Calculated properties

According to transition-state theory on r2SCAN+rVV10, the reaction [C2H3O2]* + Ru(chd)(CO)3 → [C2H3O2]Ru(chd)(CO)2* + CO (Ru(chd)(CO)3 = tricarbonyl(1,3-cyclohexadiene)ruthenium) at a full inhibitor layer of acetic acid (bound by AcOH → C2H3O2* + ½ H2; 6.7 per nm²) on clean (111) facet of Cu (1.48 nm² cell, gas at 10 Pa) (remark: not checked against measurements; an unconfirmed saddle; with estimated vibrations) has an Arrhenius activation energy of the reaction from the adsorbed state at 250 °C of 2.14 eV, a log10(A / s⁻¹) for the reaction from the adsorbed state at 250 °C of 14.1, a log k (base 10, k in s⁻¹) for the surface reaction from the adsorbed state at 250 °C of -6.6, a log kb (base 10, backward reaction, s⁻¹) at 250 °C of 6.3 and a log10 of the reaction probability at 250 °C of -21.8.
According to transition-state theory on rev-vdW-DF2//r2SCAN+rVV10, the reaction MoCl5 → MoCl4* + Cl* at a full inhibitor layer of benzoic acid (bound by PhCOOH → C7H5O2* + ½ H2; 5.6 per nm²) on bare TiN(100) surface (1.78 nm² cell, gas at 10 Pa) (remark: not checked against measurements; a surface atom is drawn up, over an unknown barrier; each molecule is taken to wait as the bound ion; from a constrained structure, not a true saddle; the adsorbed precursor is ionized, so this holds only at about one per cell; with estimated vibrations) has an Arrhenius activation energy of the reaction from the adsorbed state at 400 °C of 6.33 eV and a log k (base 10, k in s⁻¹) for the surface reaction from the adsorbed state at 400 °C of -36.6.
At the transition-state theory on rev-vdW-DF2//r2SCAN+rVV10 level, the reaction [C6H5N]H* + Y(MeCp)3 → [C6H5N]Y(MeCp)2* + MeCpH (Y(MeCp)3 = tris(methylcyclopentadienyl)yttrium) at a full inhibitor layer of aniline (bound by aniline + OH* → C6H6N* + H2O; 4.2 per nm²), less one molecule per cell, on amorphous HfO2 with 6.7 OH/nm² (1.19 nm² cell, gas at 10 Pa) (remark: not checked against measurements; an unconfirmed saddle; one patch of a glass that a learned potential made; with estimated vibrations) shows an Arrhenius activation energy of the reaction from the adsorbed state at 250 °C of 2.20 eV, a log k (base 10, k in s⁻¹) for the surface reaction from the adsorbed state at 250 °C of -10.1, a log kb (base 10, backward reaction, s⁻¹) at 250 °C of 4.9 and a log10 of the reaction probability at 250 °C of -21.3.
At the transition-state theory on optB88-vdW//r2SCAN+rVV10 level, the reaction O-H* + Al(iBu)3 → O-Al(iBu)2* + isobutane (Al(iBu)3 = triisobutylaluminium) at a full inhibitor layer of (dimethylamino)trimethylsilane (bound by SiMe3(NMe2) + H* → SiC3H9* + C2H7N; 2.8 per nm²) on amorphous SiO2 with 4.1 OH/nm² (1.45 nm² cell, gas at 10 Pa) (remark: not checked against measurements; one patch of a glass that a learned potential made; the slab has a lower form; with estimated vibrations) shows an Arrhenius activation energy of the reaction from the adsorbed state at 250 °C of 1.67 eV, a log k (base 10, k in s⁻¹) for the surface reaction from the adsorbed state at 250 °C of -4.4, a log kb (base 10, backward reaction, s⁻¹) at 250 °C of -15.6, an EA (Arrhenius) for volatile product desorption at 250 °C of 0.47 eV, a log10[k_des(product) (s⁻¹)] at 250 °C of 10.8 and a log10 of the reaction probability at 250 °C of -15.3.